DFT results

formula & system & functional & remark & result \\
\hline
amorphous In-Ga-Zn-O (In:Ga:Zn = 1:2:1) & O atom (neighbours Ga at 1.85 Å (which has 4 O), Ga at 1.86 Å (5 O), In at 2.23 Å (6 O)), defect-free, melt-quenched sample 1 & LAK ΔSCF on r2SCAN geometries & not checked against measurements; a learned potential made the glass & O 1s chemical shift in binding energy, referenced to the average of all O sites in the defect-free film -0.22 eV \\
a-Ga2O3 & O atom (neighbours Ga at 1.86 Å (which has 4 O), Ga at 1.88 Å (4 O), Ga at 1.94 Å (6 O)), defect-free, melt-quenched sample 2 & r2SCAN ΔSCF & not checked against measurements; a learned potential made the glass & O 1s chemical shift in binding energy, referenced to the average of all O sites in the defect-free film 0.55 eV \\
amino-functionalized (001) facet of monoclinic-phase HfO2, carrying 3.8 NH2 bridges and 3.8 OH bridges per nm² & O atom (in ClMoO2; bonded to Mo, and to Hf of the surface) of the adsorbed product of the step N-H* + MoO2Cl2 → N-MoO2Cl* + HCl, θ = 0.95 nm⁻² & r2SCAN ΔSCF on r2SCAN+rVV10 geometries & not checked against measurements; the surface is metastable, as it has a lower form; the product may have lower forms & O 1s core-level shift with respect to Mo-bound O in gaseous MoO2Cl2 -3.63 eV; O 1s BE shift, initial-state part (reference: O bonded to Mo in gas-phase MoO2Cl2) -2.09 eV; O 1s BE shift due to final-state effects, referenced to O bound to Mo in MoO2Cl2 vapor -1.54 eV \\
low-cristobalite SiO2 (101) facet terminated by single silanols at 4.9/nm² & O atom (in C9H17HfN2O3; bonded to C and O) of the adsorbed product of the step O-Hf(C5H5)(NMe2)2* + O3 → O-Hf(NMe2)2(C5H5O3)* (earlier: HfCp(NMe2)3 binds at O-H and loses NMe2 as HNMe2), θ = 0.61 nm⁻² & r2SCAN ΔSCF on r2SCAN+rVV10 geometries & not checked against measurements; the product may have lower forms; less sure, as electrons probably drifted into a level that the hole pulls down & chemical shift ΔEb of the oxygen 1s binding energy relative to oxygen bonded to oxygen in O3 vapour -2.88 eV; final-state effect on the oxygen 1s core-level shift from oxygen bonded to another O atom in an isolated O3 molecule -1.81 eV \\